compound & symmetry & case & theory & remark & result \\
\hline
ordered KI1.5Br0.5 & C2/m, no. 12 & - & DFT-PBEsol & - & mean shortest distance from Br to any other atom 2.727 angstrom; mean shortest distance from I to any other atom 3.015 angstrom \\
Nb2MoAl & P4_2/mmc, no. 131 & cell parameters taken from V2MoAl & DFT-PBEsol & - & phonon-limited in-plane resistivity ρ_ab at room temperature 55.01 μΩ·cm; ρ_ph(300 K) along c 77.28 μΩ·cm; electron-phonon mass enhancement parameter λ 1.112; mean free path of electrons at room temperature 1.721 nm \\
Al4C2SSe & I-4, no. 82 & +5.4% [100]/[001] shear strain & DFT-PBEsol & doubtful & mean high-frequency relative permittivity 7.113; mean long-wavelength refractive index 2.667 \\
In2Al2PAs3 & R3m, no. 160 & - & vdW-DF-C09 & - & calculated energy band gap 0.49 eV \\
InGa2BP4 & R3m, no. 160 & - & DFT (r2SCAN) & - & calculated minimum direct band gap 0.347 eV \\
InScB2N4 & I-42m, no. 121 & - & DFT (r2SCAN) & - & calculated energy band gap 2.53 eV \\
RbTe & Pbam, no. 55 & - & DFT (r2SCAN) & - & cell volume per atom 40.3 Å^3/atom \\
scheelite LuNbO4 & I41/a & - & WC & - & hole conductivity effective mass (directional harmonic mean) 1.811 m_0 \\